| crystal | symmetry | theory | theoretical energy band gap [eV] |
|---|---|---|---|
| Sn$_{7}$S$_{2}$Se$_{2}$Te$_{3}$ | C2/m | DFT (r2SCAN) | 0.00 |